Simulation summary

formula & theory & remark & activation barrier from reactants adsorbed at infinite separation [eV] \\
\hline
CHCHCCHCH* + O* → CHCHCCHC* + OH* on Rh(100) & optB88-vdW//rev-vdW-DF2 & the same calculation in rev-vdW-DF2 missed its lab check & 0.81 \\